Simulation summary

Task: estimate the detailed balance with unit sticking on optB88-vdW//rev-vdW-DF2 result for SiI4 adsorbed on Co/Si-terminated CoSi2(110) (remark: the same calculation in rev-vdW-DF2 missed its lab check on binding energies).
Answer: log₁₀ of the desorption rate coefficient in s⁻¹ at 200 °C 3.4, log₁₀ of the desorption rate coefficient in s⁻¹ at 300 °C 5.6 and log₁₀ of the desorption rate coefficient in s⁻¹ at 400 °C 7.2

Q: What does transition-state theory on r2SCAN+rVV10 with RPBE's prefactor give for a single Mo adatom at an A step (with a square microfacet) of fcc Co(111) (remark: this method missed its lab check on barriers; the adatom is metastable, as it's lower once it enters or rearranges the surface; functionals disagree on its spin)?
A: The k_edge per path for hopping along the step foot (T = 25 °C) is 2.7e+08 s⁻¹, the k_edge per path for hopping along the step foot (T = 100 °C) is 1.7e+09 s⁻¹, the k_edge per path for hopping along the step foot (T = 250 °C) is 1.4e+10 s⁻¹ and the k_edge per path for hopping along the step foot (T = 400 °C) is 4.4e+10 s⁻¹.

Q: What does rev-vdW-DF2//r2SCAN+rVV10 give for the etch step *NiCl + *Cl → NiCl2(g) (the Ni is an adatom, and takes Cl from the terrace) on Ni(111) with 1.2 Cl/nm² on the terrace (lateral cell area of 0.83 nm²) (remark: not checked against measurements; a higher saddle may lie on the way; the open-shell product is less sure)?
A: The effective activation energy Ea,eff (largest uphill climb from any state to a later one, desorption included) is 3.11 eV.

Q: What does BEEF-vdW on rescaled rev-vdW-DF2 geometries give for Hf in place of one Mo atom 1.4 Å below the Mo(100) surface (remark: the same calculation in rev-vdW-DF2 missed its lab check on pure metals; run without spin, though it may be magnetic)?
A: The substitutional energy of Hf at the Mo site (μ_Hf and μ_Mo from the pure solids) is -0.16 eV and the seg. energy (ref. like site at depth 4.6 Å, negative favors this site) is -0.10 eV.